the gas-phase dissociative ionization e⁻ + GaEt2Cl → GaEtCl + C2H5⁺ + 2 e⁻ was studied in ωB97M-V//ωB97X-D3(BJ) (remark: not checked against measurements), where its thermochemical threshold energy at 0 K equals 10.93 eV.
Within DD-PBE0, an interstitial N2 molecule in amorphous InGaZnO4 (cooled at 270 K/ps) (at a site beside a void where it rests at charge 0 as an N2 molecule, with N bonded to In at 2.49 Å, and N bonded to no metal, Fermi level at the conduction band minimum, against N2 gas) (remark: a learned potential made the glass; not checked against measurements; without dispersion; one site in one model) is found to have a formation energy (charge 0) of 1.14 eV.
The O primary knock-on atom (PKA) in hafnia (monoclinic baddeleyite structure, axes a < b < c, β = 99°, bonded to 4 Hf, 192-atom cell at 0 K, kicked along [1 0.07 0.37], 61° from pointing at a bonded neighbour, on a line that passes 0.9 Å from the O atom 2.8 Å ahead, one trajectory after a recoil of 27.1 eV) was studied in RPBE on r²SCAN geometries (remark: not checked against measurements), where its energy stored in the relaxed damage equals 4.96 eV.
Within r2SCAN, an O atom (neighbours Ga at 1.99 Å (which has 4 O), In at 2.10 Å (5 O), In at 2.19 Å (6 O), In at 2.23 Å (6 O); 2.78 Å from the defect) at an O vacancy (charge +1; the missing O was bonded to 2 Ga; nearest metals Ga at 1.9 Å, Ga at 2.4 Å, Zn at 2.7 Å, Ga at 2.9 Å and Zn at 3.0 Å) in amorphous InGaZnO_x (In/Ga/Zn molar ratio 1/4/1) (remark: not checked against measurements; a learned potential made the glass; this form is never the stable one in HSE06) is found to have an isotropic ¹⁷O hyperfine coupling of -88.0 MHz, a principal ¹⁷O hyperfine value (smallest in size) of -78.0 MHz, a principal ¹⁷O hyperfine value (middle in size) of -78.0 MHz and a principal ¹⁷O hyperfine value (largest in size) of -108 MHz.
Within r²SCAN-D4//ωB97X-D3(BJ), gaseous AlH(NHMe) (name: hydrido(methylamido)aluminium) (remark: not checked against measurements) is found to have a vertical ionization energy of 7.72 eV, an adiabatic ionization energy of 6.92 eV, a vertical electron affinity of 0.50 eV, an adiabatic electron affinity of 0.86 eV and an anion vertical detachment energy of 1.12 eV.
Within PBEsol, (Y, Ta) co-doped monoclinic Hf₀.₅Zr₀.₅O₂ (P21/c) with 6.25% Y and 6.25% Ta on the cation sites (zero pressure, one Hf₁₄Zr₁₄Y₂Ta₂O₆₄ SQS) (remark: not checked against measurements) is found to have an energy relative to the polar Pca21 phase of -50.2 meV per formula unit.
An H atom (neighbours Zn at 1.66 Å (which has 3 O), Zn at 1.92 Å (4 O); nearest O at 2.45 and 2.49 Å) at interstitial H (charge -1; as H on metal; nearest metals Zn at 1.7 Å, Zn at 1.9 Å, In at 2.5 Å, Zn at 2.6 Å and Zn at 2.7 Å) in In-Zn-O in the amorphous phase (In:Zn at. ratio 1:5) was studied in r2SCAN (remark: such values missed their lab check, which had only other elements; a learned potential made the glass; usually not the lowest form at this charge), where its quadrupole coupling C_Q of ²H equals 0.059 MHz and its field-gradient asymmetry η equals 0.14.
Within RPBE//rev-vdW-DF2, the reaction cyclo[C(CC)CCH(O)CHCHCH]* + O* → cyclo[C(CC)CCH(O)CCHCH]* + OH* on Mo(111) is found to have an activation barrier from the separately adsorbed reactants of 1.71 eV.
Re incorporated on the C sublattice (Re_C) in 3C-silicon carbide was studied in DD-RSH-CAM (remark: spin-orbit coupling matters here, and is left out; less sure for a partly filled d or f shell), where its transition level above valence band (+3/+2) equals 0.35 eV, its transition level below conduction band (+3/+2) equals 2.09 eV, its transition level above valence band (+2/+1) equals 0.85 eV, its transition level below conduction band (+2/+1) equals 1.59 eV, its transition level above valence band (+1/0) equals 1.93 eV and its transition level below conduction band (+1/0) equals 0.51 eV.
A Zn atom (bonded to 4 O at 1.96 to 2.09 Å) in amorphous In-Zn oxide (In:Zn = 1:2) (defect-free, quenched sample 1) was studied in r2SCAN (remark: such values missed their lab check; a learned potential made the glass), where its quadrupole coupling C_Q of ⁶⁷Zn equals 16.7 MHz and its field-gradient asymmetry η equals 0.39.
single Au atom on unsupported graphene with a six-carbon hole (one ring) functionalized with F, one per rim atom on all 6 rim atoms was studied in rev-vdW-DF2 on r²SCAN+rVV10 geometries (remark: the same calculation in r2SCAN+rVV10 missed its lab check; a lower state that displaces an atom of the sheet isn't counted), where its binding energy (at its deepest site, against the free atom, positive if bound) equals 0.42 eV and its energy relative to an adatom on the pristine sheet (at its deepest site) equals -0.04 eV.
Within LDA, perovskite SrTiO3 with 1 Zr for Ti in 4 formula units ((001) film clamped to the lattice of SrRuO3, space group P1, pseudocubic axes a ≤ b) (remark: not checked against measurements; functionals give different space groups; for one orientation of the dopants) is found to have a lattice constant a of 3.864 Å, a lattice constant b of 3.864 Å, a lattice constant c of 3.976 Å, a volume per formula unit of 59.36 Å³ and a mean bond angle at the anions that join octahedra of 167.7 degrees.
Within r²SCAN ΔSCF on r²SCAN+rVV10 geometries, a C atom (bonded to H, C and N, and to Ru of the surface; one of 2 alike) of intact adsorbed 1,3-dimethylimidazol-2-ylidene on bare Ru(0001) (coverage 0.99 per nm²) (remark: not checked against measurements) is found to have a core-level C 1s binding-energy shift (relative to C bonded to H, C and N in gaseous IMe, after adding the adsorbate-free surface's work function) of -0.59 eV, an initial-state part of the C 1s shift (relative to C bonded to H, C and N in gaseous IMe, after adding the adsorbate-free surface's work function) of 2.35 eV and a final-state (screening) part of the C 1s shift (relative to C bonded to H, C and N in gaseous IMe, after adding the adsorbate-free surface's work function) of -2.94 eV.
An O atom (bonded to 2 In and 2 Zn; 3.35 Å from the defect) at interstitial H (charge -1; as a hydroxyl; nearest metals Zn at 2.5 Å, Zn at 2.5 Å, Zn at 2.6 Å, In at 2.6 Å and In at 2.6 Å) in amorphous In-Zn oxide (In:Zn = 1:1) was studied in HSE06 on r²SCAN geometries (remark: such values missed their lab check; a learned potential made the glass; metals trap two of the electrons, and in HSE06 such forms are almost never as stable as charge +1), where its quadrupole coupling C_Q of ¹⁷O equals 1.67 MHz.
polar orthorhombic (Pca21) Hf0.5Zr0.5O2 with N on 3.12% of the anion sites and compensating vacancies on 1.56% of the O sites (stress-free, one quasi-random Hf16Zr16O61N2 cell, uniform polarization reversal with oxygen crossing the cation planes, through Pbcm) was studied in r²SCAN+rVV10, where its mean travel of the anions relative to the cations equals 0.709 Å and its effective charge of an anion over its travel equals -2.02 e.
Zr dopant on the Ti sublattice at the (100)-plane 180° domain wall in tetragonal PbTiO₃ (epitaxially strained to SrTiO₃ (a and b fixed), charge state q = 0, defect at fractional coordinates (0.5, 0.5, 0.5) of the non-polar parent cell, one defect per 145 Å² of wall, planar wall motion) was studied in r²SCAN on r²SCAN+rVV10 geometries (remark: not checked against measurements), where its barrier for the wall to step through the defect (easier direction) equals 0.638 eV, its barrier for the wall to step through the defect (harder direction) equals 0.638 eV, its highest overall climb for the wall to pass the defect (easier direction) equals 0.868 eV, its highest overall climb for the wall to pass the defect (harder direction) equals 0.868 eV and its barrier for the same area of wall without the defect equals 0.783 eV.